fluorinated bixbyite Y2O3(111) at a bridging F coverage of 3.1 nm⁻², O atom (in ClMoO2; bonded to Mo, and to Y of the surface) of reacted MoO2Cl2 (split into ClMoO2 (on O and Y) and Cl (on Y)), at a coverage of 0.52/nm² by r²SCAN+rVV10 (remark: other products may be lower) → oxygen–molybdenum bond length 1.72 angstrom, O–Y bond length to the surface 2.55 angstrom, height along the surface normal, measured from the adsorbate-free slab's topmost heavy atom 1.4 angstrom